First-principles data

| compound | system | theory | remark | stable defect charge with Fermi energy at the valence band top of β-Ga2O3 [e] | favoured charge state q at EF = E_CBM of β-Ga2O3 [e] |
|---|---|---|---|---|---|
| an O vacancy near the interface of amorphous SiO2 on β-Ga2O3(-201) | 1.0 Å into the β-Ga2O3 from interface 1, at a site bonded to 3 Ga | HSE06 hybrid DFT | one site in one model; shallow levels aren't counted | 2 | 0.00 |
| N on O's site near the interface of amorphous Al2O3 on β-Ga2O3(-201) | 1.1 Å into β-Ga2O3 from interface 1 | r2SCAN meta-GGA | one site in one model; shallow levels aren't counted | 1 | -1 |